Calculated properties

We ran transition-state theory on ωB97M-V//r²SCAN+rVV10 on tricarbonyl(trimethylenemethane)ruthenium adsorbed on a full inhibitor layer of HCOOH (bound by HCOOH + OH* → CHO2* + H2O; 4.1 per nm²) on a-SiO2 (4.1 OH/nm²) (1.45 nm² surface unit cell) (remark: not checked against measurements; one patch of a glass that a learned potential made; the slab has a lower form; with estimated vibrations) and found that its log10 of the rate constant of molecular desorption in s⁻¹ (150 °C) is 12.1.